Computed values

Crystal & Space group & Functional & Result \\
\hline
ZnIn₂SnO₆ & R3 & r2SCAN+SOC & spin-splitting energy ΔE (VB) 6 meV; conduction-band spin splitting 0.00 meV \\
ordered W₀.₇₅Mo₀.₂₅Te₀.₅Se₁.₅ & P6̄m2 & r2SCAN+rVV10 shifted to the HSE06 gap & calculated absorption onset relative to the band gap 0.60 eV; direct optical absorption onset E_onset at 10 μm⁻¹ 1.77 eV; direct absorption coefficient at 589 nm 16 per μm; ideal solar cell efficiency η (thickness L = 0.5 μm, direct absorption) 16.0 % \\
TlAg₂ScF₆ & R3̄ & r2SCAN & V/N 16.9 Å3/atom \\
PdCuAgAu & P4mm & r2SCAN & occupation n_4d per Pd atom 9.5; normalized first moment of the occupied Pd 4d projected density of states about E_F -2.35 eV; occupation n_3d per Cu atom 9.8; normalized first moment of the occupied Cu 3d projected density of states about E_F -2.31 eV; occupation n_4d per Ag atom 9.9; normalized first moment of the occupied Ag 4d projected density of states about E_F -4.43 eV \\
K₄(O₂)₆Cl & Im3̄ & r2SCAN & DOS effective mass m_d* of the conduction band 2.1 mₑ; effective density of states in the conduction band at 300 K 7.4e+19 cm⁻³; gap to the next-higher conduction band in the same spin channel 0.10 eV; separation between the spin-up and spin-down conduction band minima 0.09 eV; m_h* 5.4 mₑ; DOS effective mass m*_DOS (holes) 4.7 mₑ \\
Pd₃CuTe & P2₁/m & r2SCAN & electric field gradient (EFG) V_zz at copper nuclei 1.98 ×10²¹ V/m²; quadrupole asymmetry parameter for copper 0.35; magnitude of the Cu quadrupole coupling constant 10.5 MHz; highest-frequency Cu NQR line 5.38 MHz; electric field gradient (EFG) V_zz at tellurium nuclei 3.71 ×10²¹ V/m²; quadrupole asymmetry parameter for tellurium 0.96 \\
Ba₂CoO₄ & Cmcm & r2SCAN+U & CBM effective mass 8.40 mₑ \\
HfZr2Ni4As4 & Pm & HSE06 & calculated bandgap energy 0.00 eV \\
RbK₂LaI₆ & R3 & r2SCAN+rVV10 & magnitude of the La quadrupole coupling constant 4.29 MHz; highest-frequency La NQR line 0.919 MHz \\
Sr₂Pd₃PtIn₄ & P4̄m2 & r2SCAN & occupation n_4d per Pd atom 9.4; normalized first moment of the occupied Pd 4d projected density of states about E_F -3.04 eV; occupation n_5d per Pt atom 9.2; normalized first moment of the occupied Pt 5d projected density of states about E_F -3.03 eV; occupation n_5s per In atom 1.3; normalized first moment of the occupied In 5s projected density of states about E_F -5.70 eV \\
TlCdO(PO₄) & C2/c & r2SCAN & CBM effective mass 0.36 mₑ \\
Mg₆Ag₅Zn & P2/m & r2SCAN & occupation n_4d per Ag atom 9.9; normalized first moment of the occupied Ag 4d projected density of states about E_F -5.45 eV; occupation n_3d per Zn atom 10; normalized first moment of the occupied Zn 3d projected density of states about E_F -7.66 eV \\